Simulation summary

Ca3MgZn (Cmcm) was studied in r2SCAN meta-GGA (remark: metallic, and in good metals electrons carry most of the heat), where its bulk over shear modulus equals 1.51, its longitudinal sound speed equals 4.60 km/s, its transverse sound speed equals 2.73 km/s, its mean sound speed equals 3.02 km/s, its Debye temperature equals 287 K and its minimum lattice thermal conductivity equals 0.57 W/(m K).

Within r2SCAN meta-GGA, Cu2LiF6 (P42/mnm, #136) is found to have a bulk over shear modulus of 2.76, a longitudinal sound speed of 5.45 km/s, a transverse sound speed of 2.70 km/s, a mean sound speed of 3.03 km/s, a Debye temperature of 411 K and a minimum lattice thermal conductivity of 1.3 W/(m K).

Within r2SCAN meta-GGA, AlV4C2As (P-6m2, #187) (remark: metallic, and in good metals electrons carry most of the heat) is found to have a bulk over shear modulus of 1.43, a longitudinal sound speed of 8.05 km/s, a transverse sound speed of 4.84 km/s, a mean sound speed of 5.35 km/s, a Debye temperature of 699 K and a minimum lattice thermal conductivity of 1.9 W/(m K).

IrNiSrBa (R3m, #160) was studied in r²SCAN+rVV10, where its bulk over shear modulus equals 2.80, its longitudinal sound speed equals 2.52 km/s, its transverse sound speed equals 1.24 km/s, its mean sound speed equals 1.39 km/s, its Debye temperature equals 131 K and its minimum lattice thermal conductivity equals 0.28 W/(m K).

Within r2SCAN meta-GGA, CuLaO3 (Pbcm, #57) is found to have a bulk over shear modulus of 2.33, a longitudinal sound speed of 5.79 km/s, a transverse sound speed of 3.02 km/s, a mean sound speed of 3.38 km/s, a Debye temperature of 419 K and a minimum lattice thermal conductivity of 1.1 W/(m K).

CuIrRhBa (R3m, #160) was studied in r2SCAN meta-GGA (remark: metallic, and in good metals electrons carry most of the heat), where its bulk over shear modulus equals 2.65, its longitudinal sound speed equals 3.82 km/s, its transverse sound speed equals 1.91 km/s, its mean sound speed equals 2.15 km/s, its Debye temperature equals 226 K and its minimum lattice thermal conductivity equals 0.53 W/(m K).

Within r2SCAN meta-GGA, NiCaSb (Pnma, #62) (remark: metallic, and in good metals electrons carry most of the heat) is found to have a bulk over shear modulus of 1.70, a longitudinal sound speed of 4.80 km/s, a transverse sound speed of 2.76 km/s, a mean sound speed of 3.06 km/s, a Debye temperature of 332 K and a minimum lattice thermal conductivity of 0.76 W/(m K).

double perovskite WNiHoNaO6 was studied in r²SCAN+U, where its bulk over shear modulus equals 2.09, its longitudinal sound speed equals 5.67 km/s, its transverse sound speed equals 3.07 km/s, its mean sound speed equals 3.42 km/s, its Debye temperature equals 455 K and its minimum lattice thermal conductivity equals 1.3 W/(m K).